Cs2SN2 (R-3m) by MS-PBEl -> volume per atom 32 Å3/atom